With r2SCAN+D3(BJ)-ATM, we obtain for Ga substituting for Ge in Na2TiGeO5 (space group P4/nmm) (1 in 4) a substitutional energy of 2.06 eV.